Calculated properties

| Formula | System | Method | Remark | eQV_zz/h at the ¹⁷O nucleus [MHz] | Asymmetry parameter of the electric-field-gradient (EFG) tensor |
|---|---|---|---|---|---|
| baddeleyite-type HfO<sub>2</sub> | Mg substitutional on Hf neighboring a C substitutional on O, charge -1, spin 1/2, on the O site with 3 Hf at a mean 2.08 Å, about C1 symmetry, nucleus: O with 4 Hf at 2.11 to 2.28 Å, 2.54 Å from the atom with the most spin | HSE06 | this charge is never the stable one; the sign means little, as η is near 1 | -1.09 | 0.92 |